When Si on Ga's site next to interstitial O in β-Ga2O3 (C2/m) (charge 0, spin 1/2, on the Ga site with 4 O at a mean 1.84 Å, about C1 symmetry, nucleus: Ga with 6 O at 1.93 to 2.10 Å, 2.49 Å from the atom with the most spin) is calculated with HSE06 (remark: this charge is never the stable one; the isotropic part lacks core polarization), the gallium-69 hyperfine parameter along the principal axis of weakest coupling is -35.1 MHz, the intermediate-magnitude principal value of the ⁶⁹Ga hyperfine tensor is -36.0 MHz and the principal value of A(⁶⁹Ga) with the greatest magnitude is -39.9 MHz.

We ran HSE06 on a nitrogen-site vacancy in wurtzite gallium nitride (P6$_3$mc) (charge +2, spin 1/2, about C3v symmetry, nucleus: Ga with 4 N at 1.93 to 2.00 Å, 5.3 Å from the atom with the most spin, mean of 3 alike) (remark: this charge is never the stable one; rough, as it's sensitive to the k-mesh; the isotropic part lacks core polarization) and found that its gallium-69 hyperfine parameter along the principal axis of weakest coupling is 16.5 MHz, its intermediate-magnitude principal value of the ⁶⁹Ga hyperfine tensor is 16.6 MHz and its principal value of A(⁶⁹Ga) with the greatest magnitude is 20.1 MHz.

We ran HSE06 on the zinc–gallium complex (Zn$_{Ga}$–Ga$_{Zn}$) in IGZO (P2/m) (Ga and Zn ordered in rows, charge +1, spin 1/2, about C1 symmetry, nucleus: Ga with 4 O at 1.86 to 1.90 Å, part of the defect, 4.17 Å from the atom with the most spin) (remark: the isotropic part lacks core polarization) and found that its gallium-69 hyperfine parameter along the principal axis of weakest coupling is -2.14 MHz, its intermediate-magnitude principal value of the ⁶⁹Ga hyperfine tensor is -2.69 MHz and its principal value of A(⁶⁹Ga) with the greatest magnitude is -2.82 MHz.